Computed values

* molybdenum (Mo) in Im-3m, #229, F_Mo–N_i pair (with F off-center), 108-site cell, pair separation 2.30 Å, no common host neighbours, F with 3 and N with 5 Mo neighbours: RPBE on rescaled r²SCAN geometries (remark: not checked against measurements; may include binding to the vacancy beside F; the interaction reaches far, so further shells and periodic images may matter) pair binding energy (positive when binding is favorable) 1.121 eV
* isolated silver adatom on a two-layer pseudomorphic silver film on the (111) surface of platinum: RPBE (remark: not checked against measurements; the added element's arrangement is assumed) activation energy for adatom hopping along the easiest direction 0.021 eV
* gas-phase ligand exchange Sc(acac)3 + BH3 → ScH(acac)2 + BH2OC(CH3)(CHC(CH3)(O)), acac: acetylacetonate: PW6B95-D3(BJ)//ωB97X-D3(BJ) (remark: not checked against measurements) molar reaction enthalpy ΔrH at T = 298 K 65.5 kJ mol⁻¹
* CdF2(111) slab, ligand transfer F* + TiCl4 → Cl* + TiFCl3, which hands Cl to a top Cd atom (originally bonded to 7 F), 1.50 nm² supercell: rev-vdW-DF2//r²SCAN+rVV10 (remark: not checked against measurements) energy of the most stable bound configuration located relative to reactants at infinite separation -1.90 eV, ΔE_rxn from the most strongly bound state found to the separated products 0.96 eV
* amorphous InGaZnO4 with 6.9 OH per nm², etch step *Zn + *OH + HI(g) → *Zn-I + H2O(g) (HI turning OH into H2O, with its I going to Zn), 1.16 nm² cell: r²SCAN+rVV10 (remark: not checked against measurements; a higher saddle may lie on the way; no saddle was found; one patch of a glass that a learned potential made; the barrier from the intact adsorbed state is unknown; the surface is metastable, as it has a lower form) max_(i<j) (Ej − Ei) along the reaction path, including desorption 0.29 eV
* unsupported 5-cation-layer HfO2 (111) slab cleaved from the cubic Fm-3m phase, 4 H2O adsorbed on each surface per 44 Å² cell: r²SCAN+rVV10 (remark: not checked against measurements; the film left that phase as it relaxed, and what it became depends on the search) effective CN in cation plane 1, numbered from the surface inward and averaged over both faces 6.1, effective CN in cation plane 2, numbered from the surface inward and averaged over both faces 6.4, effective CN in cation plane 3, numbered from the surface inward and averaged over both faces 6.5
* pristine Ru(0001), band of the skeletal bend at CH bonded to two C and two Ru (mixed with the skeletal bend at CH bonded to two C and Ru; Ru-C stretch of CH bonded to two C and Ru; one mode per cell) at the reacting site before the step C5H5* → C5H4* + H* (earlier: Cp is adsorbed alone), 1.0 nm² surface cell: DFT-PBEsol (remark: not checked against measurements) per-cell infrared absorption intensity for light polarized normal to the surface 0.2 km/mol
* elemental silicon (Si) in Fd-3m, #227, Si-site Ir impurity at the 90-degree Shockley partial dislocation, Burgers vector 1/6⟨112⟩, line along ⟨110⟩, glide plane (111), core structure: glide set, with the double-period reconstruction, one defect per 15.4 Å of line: HSE06 on r²SCAN geometries (remark: not checked against measurements) most stable charge state at the dislocation core with the Fermi level at mid-gap -1 e, most stable charge state in the bulk with the Fermi level at mid-gap 1 e, ε(+1/0) − E_VBM,bulk at the core 0.15 eV, ε(0/-1) − E_VBM,bulk at the core 0.25 eV, ε(+1/0) − E_VBM in the bulk 0.61 eV, ε(0/-1) − E_VBM in the bulk 0.93 eV
* antipolar orthorhombic (Pbca) ZrO2 co-doped with 9.38 cat.% La and 9.38 cat.% V, relaxed lattice parameters and positions (zero stress), one Zr26La3V3O64 SQS, no configurational averaging: r²SCAN+rVV10 mean qB(La) 2.15 e, mean qB(Zr) 2.68 e, mean qB(V) 2.33 e, mean qB(O) -1.30 e
* hafnium(III) nitride (HfN) in Fm-3m, #225, P diffusing interstitially, at the energy minimum P displaces one N atom and sits on its lattice site: r²SCAN + harmonic transition-state theory (remark: not checked against measurements; the small cell strains the interstitial, raising its energy; the small cell strains the saddle, raising its energy; most of the impurity would be trapped at vacancies, so a measured diffusivity would be lower) log10 diffusivity (m²/s, T = 100 °C) -49.7, log10 diffusivity (m²/s, T = 400 °C) -30.4, log10 diffusivity (m²/s, T = 800 °C) -21.4, diffusion activation energy Q (from the slope of the Arrhenius plot at 400 °C) 3.21 eV, common logarithm of the diffusion frequency factor D₀ in m²/s at 400 °C -6.4
* iodine transfer to the surface (SiH2I2* → SiH2I* + I*) on Si-terminated C54-TiSi2(111) with an initial Cl adatom density of 10.3 nm⁻², supercell area of 1.36 nm²: rev-vdW-DF2 (remark: this method missed its lab check on clean surfaces' barriers; the surface itself rearranges; the layer rearranges into a lower form than its reference; the layer has a lower arrangement that the search missed; the barrier may be too high, as the path starts above the reactants' lowest state; counts from the reactant's rearranged layer; the top may be too high, as its layer is in a higher form than the reactant's; may include a further rebuilding of the surface; no saddle was found on the path) activation energy along the proposed path, from the adsorbed reactant 2.32 eV
* zirconium disilicide (ZrSi2) in Cmcm, #63, W(i) center: RPBE on r²SCAN geometries (remark: not checked against measurements) dissolution energy of W, referenced to bulk W 1.94 eV
* bare W(110) surface, C atom (in C5H15N2Si; bonded to 3 H and N; one of 4 alike) of reacted SiMe2(NMe2)2 (split into C5H15N2Si (on W) and CH3 (on W)), areal coverage of 0.88 per square nanometer: RPBE ΔSCF on r²SCAN+rVV10 geometries (remark: not checked against measurements; other products may be lower; the hole is probably overscreened in this small cell; a charge-transfer final state, so the main line may lie higher) vacuum-referenced C 1s binding-energy shift (work function of the adsorbate-free surface added) vs. gas-phase SiMe2(NMe2)2 (C bonded to 3 H and N) -0.17 eV
* wurtzite Al0.67Sc0.33N(0001) sandwiched between short-circuited Ru(0001) electrodes, 8 cation planes thick, ordered alloy with zigzag chains of the rarer cation, hcp Ru strained to fit the film, abrupt single-domain model, with 2/3 N added for each outermost cation at its top interface, polarized away from the top interface, planes counted from the interface that the polarization points away from: r²SCAN+rVV10 (remark: not checked against measurements) out-of-plane polar shift between the cation and anion sublattices at cation layer 1 0.41 Å, out-of-plane polar shift between the cation and anion sublattices at cation layer 2 0.49 Å, out-of-plane polar shift between the cation and anion sublattices at cation layer 3 0.48 Å, out-of-plane polar shift between the cation and anion sublattices at cation layer 4 0.48 Å, out-of-plane polar shift between the cation and anion sublattices at cation layer 5 0.48 Å, out-of-plane polar shift between the cation and anion sublattices at cation layer 6 0.48 Å
* gas-phase protolysis SiH(N(CH3)2)(OH)2 + H2O → Si(N(CH3)2)(OH)3 + H2: CCSD(T)//ωB97X-D3(BJ) (remark: the same calculation in ωB97M-V missed its lab check on activation energies) enthalpy of the singlet transition state relative to the separated reactants at 298 K 128.9 kJ mol⁻¹
* interstitial H near the interface of nitrided SiO2 on Si0.75Ge0.25(110) strained to Si, on the a-SiO2 side, 0.5 Å from interface 1, bonds: 1 N at charge +1, 1 Si at charge -1: TASK (remark: one site in one model; shallow levels aren't counted) equilibrium trap charge state with the Fermi level at Ev of Si0.75Ge0.25 1 e, charge state with the lowest formation energy for EF at the CBM of Si0.75Ge0.25 -1 e
* GeSe2 in the amorphous state, reaction Se-Se + CH3OH → Se-OCH3 + H-Se of one molecule with one Se-Se bond, at one 2.38 Å bond picked for a low transition state, with the attacked Se bonded to 1 Ge and 1 Se, and the leaving Se to 1 Ge and 1 Se at an angle of 96° to the bond: r²SCAN+rVV10 (remark: barely checked against measurements; a learned potential made the glass; probably about 0.2 eV too low, to judge by coupled cluster on molecules; a higher saddle may lie on the way) reaction barrier measured from the molecule's most stable state beside the bond 2.03 eV
* fluorinated anatase TiO2(101), with 10.3 F per nm², reaction Ti* + 4 F* + HCOOH(g) → Ti vacancy + TiF3(HCOO)(g) + HF(g) at a top Ti atom (originally bonded to 4 O and 2 F), 1.16 nm² cell: r²SCAN+rVV10 (remark: this method missed its lab check on which materials etch) overall energy of reaction per atom etched 3.99 eV
* ruthenium monosilicide (RuSi) in Pm-3m, #221, Co(i) center: DFT-r2SCAN (remark: not checked against measurements; a structure wasn't relaxed in its final electronic state) dissolution energy of Co, referenced to bulk Co 5.82 eV
* α-cristobalite SiO2(101) surface with 4.9 single silanol groups per nm², band of the O-H stretch of OH bonded to Si (one mode per cell) at the reacting site before the step O-SiMe3* + ZrCl4 → O-ZrCl3* + SiMe3Cl (earlier: SiMe3(NMe2) binds at O-H and loses NMe2 as HNMe2), 1.6 nm² surface cell: rev-vdW-DF2 mean bond length ⟨r⟩ of the stretching bonds 0.974 Å
* second transition state for cleavage of the Si–Ge bond in the SiGe cluster model SiH2(GeH3)-GeH3 by OH⁻ in water, 2 further explicit waters, etchant at 1 mol/L, associative path; at this point: Si-Ge breaks: B3LYP-D4/C-PCM Si–Ge_LG distance (LG: leaving group) 2.820 Å, unsigned wavenumber of the imaginary mode 57 cm⁻¹
* amorphous As2Se3, reaction Se-Se + H2 → Se-H + H-Se of one molecule with one Se-Se bond, at the bond with the lowest transition state found: PBE0-D3(BJ) on r²SCAN+rVV10 geometries (remark: barely checked against measurements; a learned potential made the glass; probably about 0.2 eV too low, to judge by coupled cluster on molecules) reaction barrier measured from the molecule's most stable state beside the bond 1.35 eV
* 3C-SiC in F-43m, Au on Si's site, 3C polytype, charge +2, spin 1/2, about C3v symmetry, nucleus: Si with 4 C at 1.88 to 1.89 Å, 3.43 Å from the atom with the most spin, mean of 3 alike: r²SCAN on HSE06 geometries (remark: the isotropic part lacks core polarization) ²⁹Si isotropic hyperfine coupling constant 2.88 MHz, silicon-29 dipolar hyperfine coupling constant (A∥ − A_iso)/2 -0.25 MHz
* sapphire (aluminum(III) oxide), Zn(Al)-Ga(Al), charge +1, spin 1, about C1 symmetry, nucleus: Al with 6 O at 1.83 to 1.99 Å, 1.89 Å from the atom with the most spin: DFT-HSE06 (remark: HSE06, which gave the structure, may spread the hole too far; the isotropic part lacks core polarization) isotropic ²⁷Al HFCC -11.6 MHz, axial part b of the aluminum-27 hyperfine interaction (A∥ = A_iso + 2b) 0.60 MHz